First-principles data

When IrTiZr in Imma is calculated with HISS, the theoretical band gap E$_g$ is 0.0 eV.
We ran evGW0@r2SCAN on GaInAg$_2$TeSe$_3$ in P1 and found that its theoretical band gap E$_g$ is 1.0 eV.
We ran DFT-HSE06 on Cu$_2$MgBa in C2/m and found that its theoretical band gap E$_g$ is 0.0 eV.
We ran DFT (LDA) on AuRb$_2$Cl in R-3m and found that its theoretical band gap E$_g$ is 2.5 eV.